r2SCAN gives InPd5Si [P4/mmm] an atomic volume of 15.7 Å³ per atom. r2SCAN+rVV10, from the optical spectrum predicts that Cu2CaSrSb4 [P4mm] has a plasma frequency ωp of the free electrons of 4.62 eV. PBEsol gives LiNbO3-type MgTiO3 [R3c] (temperature: 300) a largest eigenvalue of the κl tensor at 300 K (Peierls–Boltzmann equation, DFT-PBEsol) of 11.39 W m⁻¹ K⁻¹, a lowest directional κL at 300 K from the PBEsol phonon Boltzmann transport equation of 10.92 W m⁻¹ K⁻¹, a lattice thermal conductivity anisotropy κ_max/κ_min at 300 K (PBEsol, BTE) of 1.04, an orientation-averaged κph at 300 K with all elements monoisotopic, from PBEsol Boltzmann transport of 11.36 W m⁻¹ K⁻¹, an average phonon linewidth-to-frequency ratio at 300 K from the Boltzmann transport equation with PBEsol of 1.5 % and an interband tunnelling share of κ_lat at 300 K (Boltzmann equation, PBEsol functional) of 5 %. PBEsol, for one domain at 0 K gives BaSmO(BO3) [P-6m2] an absolute value of the piezoelectric charge constant d33 along the c axis of 0.0 pC/N. r2SCAN predicts that KPtTl [F-43m] has an atomic volume of 31.6 Å³ per atom. r2SCAN gives GaGe2Sb [R3m] an atomic volume of 25.9 Å³ per atom. at 0 K, r2SCAN predicts that Na3HSe2 [R3c] has a max. clamped EO coefficient rij of 9.92 pm/V, a largest n³r at constant strain of 84.9 pm/V and a constant-strain n³r normalised by the permittivity along the field for the most favourable direction of 7.45 pm/V. HSE06 predicts that CaBO2(OH) [P21] has a computed band gap of 6.40 eV.